Computed values

Q: What does RPBE//rev-vdW-DF2 give for the reaction Al(N(CH3)2)2* → Al(N(CH3)2)* + N(CH3)2* on Al-terminated θ-CuAl2(001) (remark: this method puts whole depositions too far uphill)?
A: The ΔE_r (each adsorbed species calculated separately) is 0.31 eV.

Q: What does RPBE//rev-vdW-DF2 give for the reaction MoI3* → MoI2* + I* on Si-terminated tetragonal MoSi2(112) (remark: this method puts whole depositions too far uphill)?
A: The ΔE_r (each adsorbed species calculated separately) is -0.44 eV.

Q: What does RPBE//rev-vdW-DF2 give for loss of one Cl atom from adsorbed NbCl₂ to the surface, forming NbCl* and Cl*, on Si-terminated NbSi₂(101̄2) (remark: this method puts whole depositions too far uphill; the surface itself rearranges)?
A: The ΔE_r (each adsorbed species calculated separately) is -0.66 eV.

Q: What does HSE06-D3(BJ)//r²SCAN+rVV10 give for the reaction CH3* + H* → CH4(g) (recombinative desorption) at two neighbouring top atoms (Ga-CH3 and Ga-H) on (0001) surface of GaN with hydrogen coverage outside the reaction site and a single magnesium atom in the nearest like top-layer position not bonded to that site (three-quarters of the surface atoms H-terminated, A = 1.05 nm² per cell) (remark: not checked against measurements; other bonds change too; the surface rearranged as it relaxed)?
A: The reaction energy with products at infinite separation is -0.04 eV and the energy of reaction to the adsorbed products (desorption not included) is -0.38 eV.

Q: What does RPBE//rev-vdW-DF2 give for H₂O* + O* → 2 OH* on the Co(0001) surface (remark: not checked against measurements)?
A: The ΔE_r (each adsorbed species calculated separately) is -0.16 eV.

Task: estimate the rev-vdW-DF2//r²SCAN+rVV10 result for the etch step (*Si)GeHCl2 → *SiCl + GeHCl(g) (GeHCl leaving) on Si(111) with a full layer of H, one on each top Si atom (simulation cell with a 1.15 nm² cross-section parallel to the surface) (remark: r2SCAN+rVV10 missed its lab check on desorption).
Answer: ΔE_rxn (to separated products) 1.17 eV and product desorption energy 0.44 eV

Q: What does RPBE//r²SCAN+rVV10 give for the reaction O-AlMe(OiPr)* → O-AlMe(OH)* + MeCH=CH2 (alkene elimination; following O-H* + AlMe2(OiPr) → O-AlMe(OiPr)* + CH4; the grafted Al is bonded to one O and one OH of the surface) on α-cristobalite SiO2(101) with 4.9 single silanols per nm² (1.63 nm² cell) (remark: not checked against measurements)?
A: The reaction energy with products at infinite separation is 0.76 eV, the ΔE_r at the best site identified, products at infinite separation is 0.25 eV, the energy of reaction to the adsorbed products (desorption not included) is 0.71 eV and the desorption energy of the gaseous product is 0.05 eV.

Q: What does rev-vdW-DF2 give for CH₃C(O)CHCHCHC* + O* → CH₃C(O)CHCCHC* + OH* on Ru(0001) (remark: not checked against measurements)?
A: The ΔE_r (each adsorbed species calculated separately) is 0.47 eV.